Computed values

## H/Ge1Si1/H (strain ε = −1%, electron density ns = 1.5×10¹³ cm⁻²)
VASP (PBE, rigid bands) results
Stark shift of Eg: 64 meV
gate voltage: 2.42 V
capacitance-equivalent oxide thickness: 1.65 nm